Calculated properties

Al [Fm-3m], Os on Al's site at the 1/2⟨110⟩ edge dislocation, Burgers vector 1/2⟨110⟩, line along ⟨112⟩, glide plane (111), one defect per 9.8 Å of line
functional: PBEsol
distance from Os to its nearest atom (in the bulk): 2.75 Å
Löwdin charge of Os (in the bulk): 0.17 e